amorphous InGaZnO4 generated with a cooling rate of 3 K/ps, O atom (of a hydroxyl; neighbours In at 2.19 Å (which has 5 O), In at 2.19 Å (6 O), In at 2.30 Å (5 O); H at 0.974 Å; 0.97 Å from the defect) at an O vacancy holding two H (charge +2; as one H on metal and a hydroxyl; the missing O was bonded to 2 In and 1 Zn; nearest metals In at 2.1 Å, Zn at 2.1 Å, In at 2.2 Å, Ga at 2.9 Å and Zn at 3.4 Å) / DFT (r2SCAN) (remark: such values missed their lab check; a learned potential made the glass) / quadrupole coupling C_Q of ¹⁷O -5.72 MHz / field-gradient asymmetry η 0.22